Formula	Symmetry	Case	Functional	Remark	Result
Hf₄ZrC₅	I4/m, no. 87	-	PBEsol	-	compression modulus 247 GPa
InGa₇Sb₈	F4̄3m, no. 216	interstitial Mg atom (Mgᵢ)	a hydrogen-like model (on r²SCAN+rVV10's band mass)	a hydrogen-like estimate	donor depth below E_c 0.00 eV; distance of the deepest charge transition level from the closer band edge 0.02 eV
YNiZn	P6̄2m, no. 189	-	r2SCAN	-	magnetic moment per atom 0.0 μB per atom
SrPbLa₈Si₆O₂₆	P3, no. 143	gap: HSE06, wavelength: 589, thickness: 500	r²SCAN with independent particles and HSE06's gap, at long wavelengths	-	long-wavelength refractive index (IPA) 1.86; long-wavelength birefringence in the independent-particle approximation 0.010